ScTiPt2Cu2Al2 (space group P-4m2, no. 115) was studied in r2SCAN, where its nearest neighbours (Pt–Al) equals 2.62 Å, its nearest neighbours (Ti–Pt) equals 2.62 Å, its nearest neighbours (Cu–Al) equals 2.63 Å, its nearest neighbours (Ti–Cu) equals 2.63 Å and its nearest neighbours (Sc–Cu) equals 2.74 Å. Within r2SCAN, Hf4ZrMo (space group C2/m) is found to have a nearest neighbours (Hf–Mo) of 2.76 Å and a nearest neighbours (Hf–Zr) of 3.07 Å. Within r2SCAN+rVV10, Sr2MnSbSe5 (space group Cmc21) is found to have a nearest neighbours (Mn–Se) of 2.40 Å, a nearest neighbours (Sb–Se) of 2.63 Å and a nearest neighbours (Sr–Se) of 3.12 Å. CaRhIn5 (space group P4/mmm, no. 123) was studied in r2SCAN, where its nearest neighbours (Rh–In) equals 2.76 Å, its nearest neighbours (In–In) equals 2.97 Å and its nearest neighbours (Ca–In) equals 3.25 Å. Cs2MoO2S2 (space group P2_1/c, no. 14) was studied in r2SCAN+rVV10, where its nearest neighbours (Mo–O) equals 1.74 Å, its nearest neighbours (Mo–S) equals 2.22 Å and its nearest neighbours (Cs–O) equals 3.03 Å. Within r2SCAN, La2NiP2 (space group P6_3/mmc, no. 194) is found to have a nearest neighbours (Ni–P) of 2.38 Å and a nearest neighbours (La–P) of 2.98 Å. SrZrIr2Al (space group I-4m2, no. 119) was studied in r2SCAN, where its nearest neighbours (Ir–Ir) equals 2.61 Å, its nearest neighbours (Ir–Al) equals 2.64 Å, its nearest neighbours (Zr–Ir) equals 2.64 Å and its nearest neighbours (Sr–Ir) equals 3.31 Å. Within r2SCAN+U+rVV10, Fr2VI5 (space group Fmm2, no. 42) is found to have a nearest neighbours (V–I) of 2.59 Å and a nearest neighbours (Fr–I) of 3.95 Å. VGeSb (space group P4/nmm) was studied in r2SCAN, where its nearest neighbours (Ge–Ge) equals 2.57 Å, its nearest neighbours (V–Ge) equals 2.64 Å and its nearest neighbours (V–Sb) equals 2.79 Å. GeH3SCl3 (space group Cm, no. 8) was studied in r2SCAN+rVV10, where its nearest neighbours (H–S) equals 1.36 Å, its nearest neighbours (H–Cl) equals 2.13 Å and its nearest neighbours (Ge–Cl) equals 2.34 Å. Within r2SCAN+rVV10, La4Ni3Sb8 (space group I-42m, no. 121) is found to have a nearest neighbours (Ni–Sb) of 2.50 Å, a nearest neighbours (Sb–Sb) of 3.11 Å and a nearest neighbours (La–Ni) of 3.24 Å. MgNiGeO4 (space group Imma) was studied in r2SCAN+U, where its nearest neighbours (Ge–O) equals 1.77 Å, its nearest neighbours (Mg–O) equals 2.06 Å and its nearest neighbours (Ni–O) equals 2.06 Å. Within r2SCAN, Pt5Au3 (space group Cmmm, no. 65) is found to have a nearest neighbours (Pt–Pt) of 2.78 Å and a nearest neighbours (Au–Au) of 2.80 Å. Within r2SCAN, HfTiCoRh (space group F-43m) is found to have a nearest neighbours (Hf–Co) of 2.72 Å, a nearest neighbours (Hf–Rh) of 2.72 Å and a nearest neighbours (Ti–Co) of 2.72 Å. Within r2SCAN+rVV10, C10H12N2O2 (space group P21) is found to have a nearest neighbours (C–H) of 1.08 Å, a nearest neighbours (C–O) of 1.22 Å and a nearest neighbours (C–N) of 1.34 Å. Within r2SCAN+rVV10, Rb2PdI2Br4 (space group I4/mmm, no. 139) is found to have a nearest neighbours (Pd–Br) of 2.46 Å, a nearest neighbours (I–I) of 2.88 Å and a nearest neighbours (Rb–Br) of 3.69 Å. Within r2SCAN, Zr2PdPtAl2 (space group P-6m2, no. 187) is found to have a nearest neighbours (Pd–Al) of 2.62 Å, a nearest neighbours (Pt–Al) of 2.62 Å and a nearest neighbours (Zr–Zr) of 2.88 Å. Within r2SCAN, BaRu4B4 (space group P4_2/n, no. 86) is found to have a nearest neighbours (B–B) of 1.81 Å, a nearest neighbours (Ru–B) of 2.15 Å and a nearest neighbours (Ba–B) of 3.00 Å. FeIrSb6 (space group C2/m) was studied in r2SCAN+rVV10, where its nearest neighbours (Fe–Sb) equals 2.56 Å and its nearest neighbours (Ir–Sb) equals 2.61 Å. Within r2SCAN+rVV10, CsCuHfSe2S (space group Cmcm, no. 63) is found to have a nearest neighbours (Cu–S) of 2.32 Å, a nearest neighbours (Cu–Se) of 2.40 Å, a nearest neighbours (Hf–S) of 2.60 Å and a nearest neighbours (Cs–Se) of 3.51 Å. Within r2SCAN, K2CaThF8 (space group I-4m2, no. 119) is found to have a nearest neighbours (Th–F) of 2.35 Å, a nearest neighbours (Ca–F) of 2.42 Å and a nearest neighbours (K–F) of 2.62 Å. Pt8Si (space group I4/mmm, no. 139) was studied in r2SCAN, where its nearest neighbours (Pt–Pt) equals 2.68 Å and its nearest neighbours (Pt–Si) equals 2.72 Å. Co3PdTe8 (space group C2/m, no. 12) was studied in r2SCAN+rVV10, where its nearest neighbours (Co–Te) equals 2.53 Å and its nearest neighbours (Pd–Te) equals 2.67 Å. Within r2SCAN, SrMgAuGa2 (space group Imm2, no. 44) is found to have a nearest neighbours (Au–Ga) of 2.59 Å, a nearest neighbours (Ga–Ga) of 2.65 Å, a nearest neighbours (Mg–Au) of 2.67 Å and a nearest neighbours (Sr–Au) of 3.36 Å. NaAgMoCl6 (space group P-31c) was studied in r2SCAN+U, where its nearest neighbours (Mo–Cl) equals 2.41 Å, its nearest neighbours (Na–Cl) equals 2.74 Å and its nearest neighbours (Ag–Cl) equals 2.77 Å. Within r2SCAN, V13Ga3 (space group Amm2, no. 38) is found to have a nearest neighbours (V–V) of 2.56 Å and a nearest neighbours (V–Ga) of 2.59 Å. Ba2PdZn3Sn4 (space group P-4m2) was studied in r2SCAN, where its nearest neighbours (Zn–Sn) equals 2.72 Å, its nearest neighbours (Pd–Sn) equals 2.73 Å and its nearest neighbours (Ba–Pd) equals 3.61 Å. Within r2SCAN, YbCdTiSbO7 (space group Imma, no. 74) is found to have a nearest neighbours (Ti–O) of 1.92 Å, a nearest neighbours (Sb–O) of 1.96 Å, a nearest neighbours (Yb–O) of 2.19 Å and a nearest neighbours (Cd–O) of 2.22 Å. C18H15ClN2 (space group P-1, no. 2) was studied in r2SCAN+rVV10, where its nearest neighbours (C–H) equals 1.08 Å, its nearest neighbours (C–N) equals 1.28 Å, its nearest neighbours (C–C) equals 1.37 Å and its nearest neighbours (C–Cl) equals 1.73 Å. Sc2Pd4GaAl (space group P4/mmm, no. 123) was studied in r2SCAN, where its nearest neighbours (Pd–Al) equals 2.73 Å, its nearest neighbours (Sc–Pd) equals 2.73 Å and its nearest neighbours (Pd–Ga) equals 2.76 Å. Sr2Ni4ZnAs3 (space group P-4m2, no. 115) was studied in r2SCAN, where its nearest neighbours (Ni–As) equals 2.40 Å, its nearest neighbours (Ni–Zn) equals 2.40 Å and its nearest neighbours (Sr–As) equals 3.18 Å. Ra3CdTa2O9 (space group P-3m1, no. 164) was studied in r2SCAN, where its nearest neighbours (Ta–O) equals 1.92 Å, its nearest neighbours (Cd–O) equals 2.30 Å and its nearest neighbours (Ra–O) equals 2.94 Å.